Crystal, Space group, System, Theory, Result
MgCrO4, No. 63, fixed MgMoO4 cell, r2SCAN, average nearest-neighbor distance 1.734 Å; ⟨d⟩ from the Cr site to its 4 NNs 1.668 Å
Mo2Pd5Ir, Amm2, +1.12% shear strain between [100] and [001], r2SCAN, average nearest-neighbor distance 2.678 Å; shortest Mo–neighbor distance in the first coordination shell 2.664 Å; distance from Mo to its farthest first-shell neighbor 2.797 Å
RbGeSbBr6, P312, "+2% uniaxial strain along [0001], other dimensions held", r2SCAN, average nearest-neighbor distance 2.897 Å; shortest Ge–neighbor distance in the first coordination shell 2.824 Å; distance from Ge to its farthest first-shell neighbor 2.824 Å
Mo2AuC, P63/mmc, on the lattice of Nb2AuC, r2SCAN, average nearest-neighbor distance 2.343 Å; ⟨d⟩ from the Mo site to its 3 NNs 2.127 Å
SnSi4, No. 12, fixed GeSi4 cell, r2SCAN, average nearest-neighbor distance 2.322 Å; ⟨d⟩ from the Sn site to its 4 NNs 2.500 Å
NaBiTe2, R3m, on the lattice of InBiTe2, r2SCAN, average nearest-neighbor distance 3.232 Å; ⟨d⟩ from the Na site to its 6 NNs 3.433 Å
Hg2Zn4TeSSe4, No. 5, "+1.2% shear, axes [100] and [010]", HSE06, average nearest-neighbor distance 2.482 Å; shortest S–neighbor distance in the first coordination shell 2.352 Å; distance from S to its farthest first-shell neighbor 2.613 Å
Y2AsTe, R3m, on the lattice of Sc2AsTe, r2SCAN, average nearest-neighbor distance 2.779 Å; ⟨d⟩ from the Y site to its 6 NNs 2.852 Å
Pb3Sn2S2Se3, No. 160, "(11-20)-plane biaxial strain: -1.5%, cell clamped out of plane", r2SCAN, average nearest-neighbor distance 2.950 Å; shortest Se–neighbor distance in the first coordination shell 2.972 Å; distance from Se to its farthest first-shell neighbor 3.069 Å
Hf2IrPd, Fm-3m, on the lattice of Hf2MnPd, PBEsol, average nearest-neighbor distance 2.773 Å; ⟨d⟩ from the Ir site to its 8 NNs 2.773 Å
2H-MoTe2, -, "under uniaxial strain of +2% in the [0001] direction, other dimensions fixed", r2SCAN+rVV10, average nearest-neighbor distance 2.723 Å; shortest Te–neighbor distance in the first coordination shell 2.723 Å; distance from Te to its farthest first-shell neighbor 2.723 Å
In3Al2P3Sb2, No. 160, fixed In3Al2As3Sb2 cell, r2SCAN, average nearest-neighbor distance 2.587 Å; ⟨d⟩ from the P site to its 4 NNs 2.601 Å
YMn2Ga2C, No. 123, "under uniaxial strain of -3% in the [100] direction, other dimensions fixed", r2SCAN, average nearest-neighbor distance 2.255 Å; shortest Y–neighbor distance in the first coordination shell 2.771 Å; distance from Y to its farthest first-shell neighbor 3.424 Å
GaBiSe, No. 11, fixed AlBiSe cell, r2SCAN+D3(BJ), average nearest-neighbor distance 2.567 Å; ⟨d⟩ from the Ga site to its 4 NNs 2.552 Å
tungstenite (WS2), No. 194, "(0001)-plane biaxial strain: +1.5%, cell clamped out of plane", r2SCAN+D3(BJ), average nearest-neighbor distance 2.416 Å; shortest S–neighbor distance in the first coordination shell 2.416 Å; distance from S to its farthest first-shell neighbor 2.416 Å
MgCdZn2S4, No. 160, "under uniaxial strain of -3.6% in the [11-20] direction, other dimensions fixed", r2SCAN, average nearest-neighbor distance 2.349 Å; shortest Cd–neighbor distance in the first coordination shell 2.468 Å; distance from Cd to its farthest first-shell neighbor 2.508 Å